First-principles data

## SnSrF₆ (space group Fm3̄m, No. 225), (001)-oriented surface, 8.7 Å thick layer
PBEsol results
theoretical direct band gap: 5.380 eV

## Ca2SnTe3 (space group P-3m1), (11-20) surface, 4.5 Å film
r²SCAN results
theoretical direct band gap: 2.443 eV

## AlInAsSb (space group Pmn2₁, No. 31), (100)-oriented surface, 6.5 Å thick layer
HSE06 results
theoretical direct band gap: 1.761 eV

## RhPSe (space group P213), (110) surface, 8.2 Å film
MGGAC results
remark: doubtful: the gap is so narrow that the bands may be crossed or inverted
theoretical direct band gap: 0.075 eV

## Zn₂PAt (space group I4̄2d, No. 122), (110)-oriented surface, 4.2 Å thick layer
PBEsol results
theoretical direct band gap: 2.316 eV

## Ag₂SrTe₂ (space group P3̄m1, No. 164), (101̄1)-oriented surface, 10.6 Å thick layer
r²SCAN results
theoretical direct band gap: 1.574 eV

## BiAsSe (space group Pnma, No. 62), (110)-oriented surface, 8.7 Å thick layer
r²SCAN+D3(BJ)-ATM+SOC results
theoretical direct band gap: 0.920 eV

## Zr₃HfSe₈ (space group R3̄m, No. 166), two-dimensional (2D) nanosheet, 3L
r²SCAN+D3(BJ) results
theoretical direct band gap: 0.659 eV

## PdCsO₆I (space group P312, No. 149)
HSE06 results
theoretical direct band gap: 3.378 eV

## Ti2Pt3Se10 (space group C2/m)
HSE06+D3(BJ) results
theoretical direct band gap: 0.551 eV

## Al₂Ga₃As₄Sb (space group Cm, No. 8), (010)-oriented surface, 8.2 Å thick layer
HSE06 results
theoretical direct band gap: 1.835 eV

## KCsC₂ (space group Pnma, No. 62), (010)-oriented surface, 11.7 Å thick layer
r²SCAN results
theoretical direct band gap: 3.066 eV